Calculated properties

- Hg3In3As2PSe3 in Cm: PET-MAD-S 1.6 (machine-learned potential) (remark: without LO-TO splitting) top zone-centre optical mode 310 cm-1